Computed values

At the PBEsol level, NbN on GaN with an interlayer of nine aluminum nitride planes followed by one indium nitride plane (strain +0.1%, indium in plane no. 5 of the channel) (remark: planes in order from the GaN) shows a sheet density of 18.4 10¹²/cm², a mean barrier height of 1.88 eV, a least buckling of a nitride plane of 0.56 Å, a depth of the electron gas of 9.63 Å and a subband splitting of 0.862 eV.

According to PBEsol, HfN on nitride planes Al·Al·Ga·Al·Ga·Al·Ga on GaN at −2% strain, In in channel plane 4 (remark: planes in order from the GaN) has a sheet density of 14.5 10¹²/cm², a mean barrier height of 1.15 eV, a least buckling of a nitride plane of 0.59 Å, a depth of the electron gas of 7.89 Å and a subband splitting of 1.06 eV.